VFePt₆ (space group No. 123) was studied in DFT-r2SCAN, where its DOS at the Fermi level (SOC included) equals 0.72 per eV per atom and its atomization energy per atom with SOC equals 5.42 eV per atom.
Within r2SCAN+rVV10, LaRhBi₂ (space group No. 139) is found to have a DOS at the Fermi level (SOC included) of 0.63 per eV per atom.
Sr2Au3Zn4Ga (space group P-4m2) was studied in DFT-r2SCAN, where its DOS at the Fermi level (SOC included) equals 0.45 per eV per atom.
VCr₂Pt₉ (space group No. 123) was studied in DFT-r2SCAN, where its DOS at the Fermi level (SOC included) equals 1.15 per eV per atom and its atomization energy per atom with SOC equals 5.22 eV per atom.
Within DFT-r2SCAN, Ti₂RuPt₅ (space group No. 55) is found to have a DOS at the Fermi level (SOC included) of 0.56 per eV per atom and an atomization energy per atom with SOC of 5.99 eV per atom.
Within DFT-r2SCAN, CaAu₄Al (space group No. 63) is found to have a DOS at the Fermi level (SOC included) of 0.28 per eV per atom.
Hf₃RhIr₂ (space group No. 123) was studied in DFT-r2SCAN, where its DOS at the Fermi level (SOC included) equals 0.64 per eV per atom and its atomization energy per atom with SOC equals 6.95 eV per atom.
Within DFT-r2SCAN, EuPaIr₂ (space group No. 59) is found to have a DOS at the Fermi level (SOC included) of 1.06 per eV per atom.